DFT results

- clean Si(111)-2×2 with adatoms, band of the umbrella of GeH3 bonded to Si (one mode per cell) at the reacting site after the step GeH4(g) → GeH3* + H* (at an adatom and the nearest rest atom (bare Si and bare Si)), cell area 1.5 nm²: r²SCAN+rVV10 (remark: not checked against measurements; this method's intensities are noisy on Si and Ge, and weak ones by twofold or more; the product may have lower forms) infrared intensity I_⊥ (per cell, field perpendicular to the surface plane) 180 km/mol